Q: What does r2SCAN give for MgK₂S₂ (Ibam)?
A: The cell volume per atom is 27.6 Å3/atom.

Q: What does r2SCAN give for AlGaMo (I4₁/amd)?
A: The K_0 is 160 GPa.

Q: What does a learned potential, on slabs that it relaxed and DFT didn't give for Ga₁₃Cs₃As₁₀ (P4₂/mmc)?
A: The area-weighted surface energy of the Wulff shape (MLIP-relaxed slabs, no DFT relaxation) is 0.65 J m-2, the Wulff area fraction of the main facet family from slabs relaxed with a machine-learning potential but not with DFT is 26 %, the flatness of the equilibrium crystal shape from slabs relaxed with a machine-learning potential rather than DFT is 1, the elongation of the Wulff polyhedron based on surface slabs relaxed by a machine-learned force field instead of DFT is 1.02 and the Wulff shape sphericity (MLIP-relaxed slabs, no DFT relaxation) is 0.96.

Task: estimate the HSE06 result for CdCuLiSiSe₂S₂ (Pc).
Answer: calculated bandgap energy 2.39 eV

Task: estimate the r2SCAN+rVV10 result for Cd₄MgSe₅ (I4̄).
Answer: density ρ 5.17 g/cm3, formation energy ΔE_cp relative to the most competing phases 6 meV atom⁻¹ and cohesive energy (E_coh) 2.93 eV/atom

Q: What does r2SCAN+rVV10 give for CaFe₄As₂O₂₄S₄ (P1)?
A: The cell volume per atom is 12.8 Å3/atom.

Q: What does r2SCAN give for ThAl₂CaO₆ (Pmc2₁)?
A: The E_ST (hole) is 0.66 eV and the STH level depth is 1.86 eV.

Task: estimate the HSE06 result for KCsSi₂ (P23).
Answer: calculated bandgap energy 1.69 eV

Q: What does r2SCAN give for Ti₂GeSi₃ (C222₁)?
A: The net magnetization is 0.00 μB per atom.

Task: estimate the HSE06 result for Ru₃Bi₄O₁₂ (I4̄3d).
Answer: calculated min. direct gap 1.69 eV and calculated E_g^SOC 1.46 eV

Q: What does r2SCAN give for MoNiPt (Pmmn)?
A: The density ρ is 14.12 g/cm3, the cohesive energy (E_coh) is 5.52 eV/atom and the DOS at E_F is 0.64 per eV per atom.

Q: What does r2SCAN+rVV10 give for CuCsTeS₇ (C2)?
A: The density ρ is 3.24 g/cm3 and the cohesive energy (E_coh) is 3.13 eV/atom.

Q: What does r2SCAN give for Sn₃Th₃Sr₂C (P6₃/mcm)?
A: The G is 40 GPa and the elastic modulus (E) is 98 GPa.

Task: estimate the r2SCAN result for 4H-GaSb (P6₃mc).
Answer: net magnetization 0.00 μB per atom

Task: estimate the HSE06 result for Tb2CdS4 (Pnma) (remark: 4f levels left out).
Answer: calculated min. direct gap 3.26 eV and calculated E_g^SOC 3.21 eV

Task: estimate the r2SCAN+rVV10 result for NaNb8In (P4/nmm).
Answer: density ρ 7.47 g/cm3, formation energy ΔE_cp relative to the most competing phases 41 meV atom⁻¹, cohesive energy (E_coh) 5.80 eV/atom and DOS at E_F 1.07 per eV per atom

Task: estimate the r2SCAN+rVV10 result for Li₃Na₃Sb₂ (P3̄m1).
Answer: density ρ 2.89 g/cm3, formation energy ΔE_cp relative to the most competing phases 14 meV atom⁻¹ and cohesive energy (E_coh) 2.38 eV/atom

Q: What does r2SCAN give for GdHf7HO15 (P1) (remark: the magnetic order is undecided)?
A: The net magnetization is 0.29 μB per atom.

Q: What does r2SCAN+U+rVV10 give for CrCuO₄ (P2₁)?
A: The formation energy from the elements is -1.31 eV/atom.

Q: What does r2SCAN give for interstitial H in Li3Sn (Fm-3m)?
A: The H–host binding energy for a single guest atom is -0.22 eV, the ΔV_rel(H_i) is 7.0 Å3 and the change in total magnetization of the cell upon insertion of one H atom is 0.00 μB.

Q: What does r2SCAN give for Al₃Ga₂PdCo₄ (P4/mmm)?
A: The K_0 is 174 GPa.

Q: What does r2SCAN give for V₂Ta₂HfC₄As (P6₃/mmc)?
A: The formation energy from the elements is -0.78 eV/atom.

Task: estimate the r2SCAN result for Ir10Be3Ga7 (P4mm).
Answer: calculated bandgap energy 0.00 eV

Task: estimate the r2SCAN result for AuZr (P4/nmm).
Answer: net magnetization 0.00 μB per atom

Q: What does r2SCAN give for Ir₂NiGe₆ (Immm)?
A: The net magnetization is 0.00 μB per atom.

Q: What does r2SCAN+U give for NiRe2O8 (P213)?
A: The maximum local magnetic moment is 1.73 μB, the saturation magnetization is 0.00 T and the energy by which FM order is favored over the best competing order is -2 meV per magnetic atom.

Q: What does r2SCAN+U give for Mo₁₅CdMg₈O₃₂ (Cm)?
A: The maximum local magnetic moment is 1.74 μB, the saturation magnetization is 0.03 T and the energy by which FM order is favored over the best competing order is -187.1 meV per magnetic atom.

Task: estimate the r2SCAN result for Zn₃Ni₅B₂ (P4/mbm).
Answer: cell volume per atom 10.3 Å3/atom

Q: What does r2SCAN+U give for Cu₅PdGe₅O₁₈C (P1)?
A: The G is 27 GPa and the elastic modulus (E) is 73 GPa.

Task: estimate the r2SCAN+rVV10 result for In₅CuRh₄ (P4/m).
Answer: net magnetization 0.00 μB per atom

Task: estimate the r2SCAN+rVV10 result for the LaRbSe₂(101̄1) surface (R3̄m).
Answer: E_surf 0.61 J m-2

Q: What does r2SCAN+rVV10 give for CdThAs₂ (P3m1)?
A: The G is 17 GPa and the elastic modulus (E) is 46 GPa.